DFT results

With AM05, we obtain for AgInSn (space group Ima2) a density of states within about 0.2 eV of the Fermi level of 0.397 states/eV per atom. Calculations on cubic Y-Cd compound YCd5 (space group #216) with optPBE-vdW yield a density of states within about 0.2 eV of the Fermi level of 0.497 states/eV per atom.